Calculated properties

the surface reaction O3* → O2* + O* on the (211) face of rhodium at an initial methylcyclopentadienyl (MeCp) coverage of 1.7 nm⁻² (A = 1.78 nm²) was studied in optB88-vdW//rev-vdW-DF2 (remark: the same calculation in rev-vdW-DF2 missed its lab check on clean surfaces' barriers; the layer rearranges into a lower form than its reference; it may split as it lands; the layer has a lower arrangement that the search missed; no saddle was found on the path), where its energy of the proposed path's top above the separately adsorbed products equals 2.80 eV.
the reaction SiH2Cl2* → SiHCl2* + H* on Ru/Si-terminated CsCl-type RuSi(110) precovered with 12.3 O per nm² (0.97 nm² cell) was studied in RPBE//rev-vdW-DF2 (remark: the surface itself rearranges; the layer rearranges into a lower form than its reference; an adsorbed state may be short-lived; the layer has a lower arrangement that the search missed; the search may have missed a lower arrangement of the layer; may include a further rebuilding of the surface; no saddle, and the path may rise further), where its energy of the proposed path's top above the separately adsorbed products equals 0.16 eV.
Within r2SCAN+rVV10//rev-vdW-DF2, the reaction O2* → 2 O* on Ir(211) precovered with 1.6 acac per nm² (1.82 nm² cell, acac: acetylacetonate) (remark: the same calculation in rev-vdW-DF2 missed its lab check on clean surfaces' barriers; the layer has a lower arrangement that the search missed; the search may have missed a lower arrangement of the layer; no saddle was found on the path) is found to have an energy of the proposed path's top above the separately adsorbed products of 2.84 eV and an energy of the proposed path's top relative to the gas-phase reactant of -2.42 eV.